When RhSi2 [Fm-3m, cubic] is calculated with r2SCAN meta-GGA, the calculated band gap is 0.00 eV.
We ran HSE06 hybrid DFT on Rh2CoRuAl4 [R-3m] and found that its calculated band gap is 0.00 eV.
We ran TM on Au2MnCa [Fm-3m, cubic] and found that its volume is 19.3 Å³ per atom.
We ran r2SCAN meta-GGA on Hf2ScN3 [P-3m1, trigonal] and found that its lattice constant a is 3.192 Å, its lattice constant c is 7.822 Å, its density is 10.68 g/cm³ and its mean distance to the nearest neighbour is 2.249 Å.